Calculated properties

Si: silicon with 2 B added and 3 Si removed, in charge state −1, structure 745c97; DFT-r2SCAN; energy relative to the initial configuration -0.33 eV
HfO2: polar orthorhombic HfO2 with 1 La, 1 O, 1 Y and 2 H added, and 2 Hf removed, in charge state −2, structure ff9621; PBEsol; energy relative to the initial configuration -0.76 eV